## a-In-Zn-O (cation ratio In:Zn = 5:1), O atom (neighbours In at 2.13 Å (which has 5 O), In at 2.21 Å (5 O), In at 2.22 Å (6 O), In at 2.23 Å (6 O)), defect-free, melt-quenched sample 7, broadened by 1 eV, energy scale aligned to the experimental peak of ZnO
LAK with a full core hole on r2SCAN geometries results
remark: such values missed their lab check; a learned potential made the glass
onset energy of the oxygen K-edge NEXAFS spectrum at the 0.25 Mb level: 531.50 eV
O K-edge XAS centroid (528–548 eV): 538.35 eV
photon energy of the 1st of 3 absorption maxima at the oxygen K edge: 533.2 eV
O K-edge absorption peak energy (2nd of 3 peaks): 539.1 eV
O K-edge absorption peak energy (3rd of 3 peaks): 543.9 eV

## reaction Co(iPr-amd)2* → Co(iPr-amd)* + iPr-amd* on Si-terminated CoSi2(111) precovered with 0.7 iPr-amd per nm², 1.49 nm² cell, iPr-amd: N,N'-diisopropylacetamidinate
optB88-vdW//rev-vdW-DF2 results
remark: the same calculation in rev-vdW-DF2 missed its lab check on clean surfaces' barriers; a lower path may have been missed; only an estimate, as no saddle converged
energy barrier for the surface reaction from the adsorbed initial state: 1.86 eV
transition-state energy referenced to the vapour-phase reactant: -0.09 eV

## RuTi (space group Pm$\bar{3}$m), iron diffusing by the vacancy mechanism, substitutional on the Ti site, paired with V_Ti
r2SCAN results
QTAIM (Bader) net atomic charge of Fe at the saddle point: 0.48 e
magnetic moment of Fe at the transition state: 3.39 μB
saddle-point relaxation volume: -3.1 Å3
shortest Fe-Ru interatomic distance at the saddle point: 2.64 angstrom
shortest Fe-Ti interatomic distance at the saddle point: 3.00 angstrom

## the aqueous cleavage of the Si-O bond of Si(OSiH3)2(OH)-OSiH3 (a cluster model of SiO2) by H3PO4 with H3O⁺, 3 further explicit waters, etchant at 1 mol/L, its parts already together, associative path
ωB97M-V/SMD//B3LYP-D4 results
remark: this method missed its lab check; in ωB97M-V/SMD it lies below a neighboring minimum, so is no barrier from that side
Gibbs energy ΔG of the Si–O bond-breaking transition state TS3 at 25 °C referenced to infinitely separated reactants: 68.9 kJ mol⁻¹

## a Ge dangling bond (backed by two Ge and one O) near the interface of Al2O3 on Ge(001), 0.3 Å into the Ge from interface 2, the lower (001) face of Ge against Al2O3, total charge 0, reaction: Ge-H → H in one of that atom's back bonds
r2SCAN + harmonic transition-state theory results
remark: one path at one site in one model; only H's modes are counted; no tunnelling; not checked against measurements
hydrogen/deuterium rate ratio of the forward reaction at 125 °C: 2.0
hydrogen/deuterium rate ratio of the forward reaction at 400 °C: 1.7

## (101) surface of α-cristobalite SiO$_{2}$ with 4.9 Q³ silanols per nm², reaction O-H* + ZrCp(NMe2)3 → O-Zr(NMe2)3* + CpH (first ligand exchange), 1.63 nm² supercell
transition-state theory on HSE06-D3(BJ)//r2SCAN+rVV10 results
remark: r2SCAN+rVV10 missed its lab check on barriers; a barrierless path may exist; a higher saddle may lie on the way
log10(k/s⁻¹) from the adsorbed state at 100 °C: 2.1
log10(k/s⁻¹) from the adsorbed state at 200 °C: 4.5
log10(k/s⁻¹) from the adsorbed state at 300 °C: 6.1
log10(k/s⁻¹) from the adsorbed state at 400 °C: 7.2

## bare Ru(0001), gain peak (mostly the C-H stretch of CH3 bonded to Ru and Si; the higher in wavenumber of 2 such) in the infrared difference spectrum (after less before, reacting groups only, field normal to the surface, 20 cm-1 line width) of the step SiHMe3 → SiMe3* + H*, 1.0 nm² cell
r2SCAN+rVV10 results
remark: not checked against measurements; the product may have lower forms
IR intensity increase ΔI per cell, as one line of the same peak height: 6.2 km/mol

## Pt adsorbed on free-standing single-layer GaSe
r2SCAN+rVV10 results
remark: the same atoms are lower as another defect; such values missed their lab check
(-1/-2) charge transition level above the VBM: 2.69 eV
(-1/-2) charge transition level below the CBM: -0.10 eV
(-1/-2) charge transition level relative to the vacuum level: -3.39 eV

## ScAl (space group Pm$\bar{3}$m), titanium diffusing by the vacancy mechanism, substitutional on the Sc site, paired with V_Sc
r2SCAN results
remark: not checked against measurements; the whole cell distorts, so it may depend on the cell's size; activation energies built on it missed their lab check
migration barrier in all three dimensions: 1.75 eV
maximum saddle-point energy of the dopant-moving jumps, with the lowest dopant–vacancy pair as zero: 1.75 eV

## cleavage of SiH$_{2}$I$_{2}$* into SiHI$_{2}$* and H* on the (100) face of Co/Si-terminated CoSi predosed with 3.2 Me-amd per square nanometre, 1.56 nm² cell, Me-amd: N,N'-dimethylacetamidinate
r2SCAN+rVV10//rev-vdW-DF2 results
remark: the same calculation in rev-vdW-DF2 missed its lab check on clean surfaces' barriers; the layer has a lower arrangement that the search missed; the barrier may be too low, as DFT didn't follow the whole path; the slab's lower magnetic state isn't used; it binds differently on the clean surface; the clean surface's cell may differ in width; the clean surface's value is doubtful
E$_{TS}$(covered) − E$_{TS}$(clean), both relative to the gas phase: 1.67 eV

## amorphous In-Ga-Zn oxide (In:Ga:Zn = 3:2:1), O atom (bonded to 2 In, 1 Ga and 1 Zn; 2.72 Å from the defect) at interstitial H (charge -1; as H on metal; nearest metals In at 1.8 Å, In at 1.9 Å, Ga at 2.9 Å, Ga at 3.0 Å and Ga at 3.1 Å)
HSE06 on r2SCAN geometries results
remark: such values missed their lab check; a learned potential made the glass; usually not the lowest form at this charge; includes a lasting rearrangement of the glass
¹⁷O C_Q: -2.66 MHz

## La$_{2}$Si$_{2}$O$_{7}$ (amorphous), reaction Si-O + HF → Si-F + H-O of one molecule with one Si-O bond, one bond chosen as representative, 1.66 Å long, coordination 4 O at the attacked Si and 2 Si at the leaving O, angle at that O 118°
r2SCAN+rVV10 results
remark: a learned potential made the glass; other bonds change too; the highest of 2 saddles; rough, as the saddle's unstable mode wasn't resolved; the attacked bond doesn't fully break
ZPE correction to the barrier measured from the separated reactants (free gas and empty glass): 0.07 eV

## ordered Ga$_{0.75}$Al$_{0.25}$P (space group P$\bar{4}$3m), interstitial boron atom (B$_{\mathrm{i}}$), atomically ordered alloy
r2SCAN results
Bader charge on B for defect charge state q = +3: 0.37 e
Bader charge on B for defect charge state q = +1: 0.14 e
Bader charge on B for defect charge state q = 0: 0.28 e
Bader charge on B for defect charge state q = -1: -0.23 e

## orthorhombic-phase Hf$_{0.5}$Zr$_{0.5}$O$_{2}$ with TiN(111) top and bottom electrodes and 5.6 O atoms added per nm², added Y atom (bonded to 7 O at 2.16 to 2.69 Å; 2.9 Å into the orthorhombic Hf0.5Zr0.5O2 from the electrode's outer plane that the polarization points towards) at Y on Hf's site (2.9 Å into the orthorhombic Hf0.5Zr0.5O2 from the electrode's outer plane that the polarization points towards) in a stack
LAK ΔSCF on r2SCAN geometries results
remark: atoms' shifts narrowly missed their lab check; one small model of the interface; the oxide has a head-to-head domain wall; a final state screened by an electron from the metal, up to 1 eV under the poorly screened one; the oxide's binding energies are probably too high
Y 3d chemical shift with respect to YF$_{3}$ vapour (solid's binding energy from the Fermi level, vapour's from the vacuum level): -8.03 eV

## HCOOH* → COOH* + H* on Cp-precovered Ir(211) (1.6 Cp/nm²), surface cell area 1.82 nm²
optB88-vdW//rev-vdW-DF2 results
remark: the same calculation in rev-vdW-DF2 missed its lab check on clean surfaces' barriers; the clean surface's cell may differ in width; the clean surface's value is doubtful
E$_{TS}$(covered) − E$_{TS}$(clean), both relative to the gas phase: 0.10 eV

## ligand-exchange channel leading from Si(CH$_{3}$)$_{3}$(N(CH$_{3}$)$_{2}$) + SiCl(CH$_{3}$)$_{3}$ to SiCl(CH$_{3}$)$_{2}$(N(CH$_{3}$)$_{2}$) + Si(CH$_{3}$)$_{4}$ in the gas phase
PW6B95-D3(BJ)//ωB97X-D3(BJ) results
remark: not checked against measurements
H(TS) − ΣH(isolated starting reactants) at 298 K for step 2 of 2 on the singlet path: 197.7 kJ mol⁻¹

## Al(C$_{2}$H$_{5}$)Br* dissociation to Al(C$_{2}$H$_{5}$)* + Br* on the (110) face of Al-terminated D0₂₃ (ZrAl3-type) ZrAl$_{3}$
harmonic transition-state theory on RPBE//rev-vdW-DF2 results
base-10 logarithm of the forward reaction rate constant in s⁻¹ at 200 °C: 11.9
base-10 logarithm of the forward reaction rate constant in s⁻¹ at 300 °C: 12.0
base-10 logarithm of the forward reaction rate constant in s⁻¹ at 400 °C: 12.1
base-10 logarithm of the per-site reverse rate constant in s⁻¹ at 300 °C and unit coverages: 10.5

## H interstitial near the amorphous HfO$_{2}$/monolayer WSe$_{2}$ interface, 4.0 Å inside a-HfO$_{2}$ from interface 1, coordinated by 1 O (q = +1) or 2 Hf (q = -1)
r2SCAN+rVV10 results
remark: one site in one model; shallow levels aren't counted
energetically favored charge state with E$_{F}$ at the top of the valence band of monolayer WSe$_{2}$: 1 e
net charge of the most stable defect state when the Fermi level is aligned with the CBM of the WSe$_{2}$ monolayer: -1 e

## a-Ga-Zn-O (cation ratio Ga:Zn = 1:1), O atom (of a hydroxyl; neighbours Zn at 1.96 Å (which has 4 O), Zn at 2.04 Å (4 O), Zn at 2.12 Å (4 O); H at 0.979 Å; 0.98 Å from the defect) at interstitial H (charge +1; as a hydroxyl; nearest metals Zn at 2.4 Å, Zn at 2.4 Å, Zn at 2.6 Å, Ga at 2.7 Å and Zn at 2.7 Å), spectrum broadened by 1 eV, photon energies calibrated using the experimental ZnO peak
r2SCAN with a full core hole results
remark: such values missed their lab check; a learned potential made the glass; includes a lasting rearrangement of the glass
onset energy of the oxygen K-edge NEXAFS spectrum at the 0.25 Mb level: 534.05 eV
O K-edge XAS centroid (528–548 eV): 539.39 eV
photon energy of the 1st of 3 absorption maxima at the oxygen K edge: 536.5 eV
O K-edge absorption peak energy (2nd of 3 peaks): 538.3 eV
O K-edge absorption peak energy (3rd of 3 peaks): 543.2 eV

## amorphous InGaZnO_x (In/Ga/Zn molar ratio 1/4/1), O atom (bonded to 1 In and 2 Ga; 3.10 Å from the defect) at an O vacancy (charge +2; the missing O was bonded to 2 Ga and 1 Zn; nearest metals Zn at 2.0 Å, Ga at 2.3 Å, Ga at 2.6 Å, In at 3.0 Å and Ga at 3.7 Å)
HSE06 on r2SCAN geometries results
remark: such values missed their lab check; a learned potential made the glass; includes a lasting rearrangement of the glass
¹⁷O C_Q: 6.52 MHz

## tetragonal polymorph of HfO$_{2}$ (P42/nmc) with 3.12% of its cation sites taken by Y and 3.12% by V, zero external stress, random alloy modelled by one Hf$_{30}$YVO$_{64}$ SQS
r2SCAN results
remark: the same calculation in r2SCAN+rVV10 missed its lab check; the tetragonal cell is distorted, and is tetragonal only on average; the cell is held, and may deform if free; linear only in small fields
average clamped static dielectric constant: 33.7
lowest eigenvalue of the clamped static dielectric tensor: 18.8
intermediate principal static dielectric constant (strain-clamped): 38.3
highest principal static relative permittivity at constant strain: 44.1

## an extra Ag atom in hydrogenated amorphous silicon carbonitride (SiCN:H) with 39% H, charge -1, Fermi level at mid-gap, mean over cells' lowest sites
PBEsol on r2SCAN geometries results
remark: not checked against measurements; the glass is a bond-switching model
solution energy referenced to bulk Ag: 2.01 eV
insertion energy relative to an isolated Ag atom: -1.08 eV

## lone V adatom on a suspended 1T-PtSe$_{2}$ sheet, one layer thick, with a single Pt vacancy, at its most stable site
r2SCAN+rVV10 results
remark: a much deeper state that heals the lattice may be missing; at its deepest site the atom has taken the place of one Se, which it pushed off; a lower state that displaces an atom of the sheet isn't counted
height relative to the layer mid-plane (negative below): 0.53 angstrom
Bader charge of V: 1.40 e
Hirshfeld spin population of V, N↑ − N↓: 1.48 μB
N↑ − N↓: 1 μB
shortest V-Se distance: 2.44 angstrom

## hydroxyl-terminated wurtzite ZnO(0001) with bridging OH at a surface density of 5.6 nm⁻², surface Zn atom (bonded to 3 O, and to O of the adsorbate; 1.2 Å below the adsorbate-free surface's top heavy atom) beside the adsorbed product of the step O-H* + Ti(OiPr)4 → O-Ti(OiPr)3* + iPrOH, 0.92 nm⁻² coverage
r2SCAN ΔSCF on r2SCAN+rVV10 geometries results
remark: its lab check passed, but had no case like this; the slab has an unscreened polarization field; the slab's own field lowers the top's lines by roughly 0.2 eV against the substrate's; its calibration, in a metal, may not carry over; the product may have lower forms
E$_{B}$(Zn 2p3/2) (adsorbate-free surface E$_{vac}$ = 0, calibrated to one experimental line): 1024.30 eV